Calculated properties

[r²SCAN+rVV10] amorphous Ta2O5 with 4.7 OH per nm², surface O atom (bonded to 2 Ta, and to Hf of the adsorbate; 1.9 Å below the adsorbate-free surface's top heavy atom) beside the adsorbed product of the step O-H* + O-Hf(NEtMe)3* → (O)2Hf(NEtMe)2* + HNEtMe (earlier: Hf(NEtMe)4 binds at O-H and loses NEtMe as HNEtMe), coverage 0.79 per nm² (remark: one small patch, and a learned potential made the glass; the surface is metastable, as it has a lower form; the product may have lower forms): smallest bond length d(O–Ta) = 1.97 Å, longest O–Ta bond length = 2.08 Å, d(O–Hf_ads) = 2.13 Å